First-principles data

DFT-HSE06 run on tetragonal strontium calcium mercury germanide (Sr₃CaHg₂Ge₂) [P4̄m2] finished: computed energy gap = 0.24 eV